DFT results

## N_S in freestanding 1L MoS2 (2H phase, biaxial strain ε = +2%)
HSE06 hybrid DFT results
remark: such sites, shapes and spins missed their lab check
total spin magnetization for charge state +1: 0.0 μ_B
shortest N–Mo interatomic distance at charge +1: 1.98 Å
q_Bader(N), charge state +1: -1.13 e
total spin magnetization for charge state 0: 1 μ_B
shortest N–Mo interatomic distance at charge 0: 2.00 Å
q_Bader(N), charge state 0: -1.12 e

## defect complex V_O + 2 H near the heterointerface of an amorphous SiO2 film on amorphous InGaZnO4, depth in a-SiO2 = 0.3 Å, relative to interface 1
HSE06 hybrid DFT results
remark: one site in one model
integrated spin density in charge state 0: 0.00 μ_B

## defect complex V_O + 2 F near the heterointerface of an amorphous HfO2 film on amorphous InGaZn4O7, depth in a-HfO2 = 1.0 Å, relative to interface 1
HSE06 hybrid DFT results
remark: one site in one model
integrated spin density in charge state 0: 0.00 μ_B

## missing O atom with N added, near the boundary of amorphous Al2O3 on amorphous InGaZnO4, depth in a-Al2O3 = 1.4 Å, relative to interface 2
HSE06 hybrid DFT results
remark: one site in one model
integrated spin density in charge state +1: 0.00 μ_B
closest-neighbor bond length of the N atom, to O, charge state +1: 1.611 Å
IAO-based partial atomic charge on N at total charge +1: -0.65 e